Within r²SCAN, TiCoIrGe (I4̄m2) (remark: metallic, and in good metals electrons carry most of the heat) is found to have a bulk over shear modulus of 2.82, a longitudinal sound speed of 5.44 km/s, a transverse sound speed of 2.67 km/s, a mean sound speed of 3.00 km/s, a Debye temperature of 377 K and a minimum lattice thermal conductivity of 1.1 W/(m K). CuAl (Pmmn) was studied in r²SCAN (remark: metallic, and in good metals electrons carry most of the heat), where its bulk over shear modulus equals 1.65, its longitudinal sound speed equals 6.34 km/s, its transverse sound speed equals 3.67 km/s, its mean sound speed equals 4.07 km/s, its Debye temperature equals 513 K and its minimum lattice thermal conductivity equals 1.4 W/(m K). InAs₂Se₆ (C2/c) was studied in r2SCAN+rVV10 (remark: metallic, and in good metals electrons carry most of the heat), where its bulk over shear modulus equals 1.85, its longitudinal sound speed equals 2.44 km/s, its transverse sound speed equals 1.37 km/s, its mean sound speed equals 1.52 km/s, its Debye temperature equals 145 K and its minimum lattice thermal conductivity equals 0.29 W/(m K). RhCu5Au2 (I4/mmm) was studied in r²SCAN (remark: metallic, and in good metals electrons carry most of the heat), where its bulk over shear modulus equals 3.49, its longitudinal sound speed equals 4.32 km/s, its transverse sound speed equals 1.97 km/s, its mean sound speed equals 2.22 km/s, its Debye temperature equals 278 K and its minimum lattice thermal conductivity equals 0.82 W/(m K).